Simulation summary

Task: estimate the DFT-r2SCAN result for Sr2OsO5(OH) in P1.
Answer: electron effective mass at 2° from the b axis 1.4 m₀, electron m* at 9° relative to the c axis 5.1 m₀ and electron eff. mass (6° off the (100) normal) 21 m₀

Q: What does r2SCAN shifted to the HSE06 gap give for Na10CaSn12 in I-43m?
A: The optical absorption coefficient for vertical transitions at a wavelength of 589 nm is 37 per μm and the maximum theoretical PV efficiency for a 0.5-micrometer-thick absorber (direct absorption only) is 31.0 %.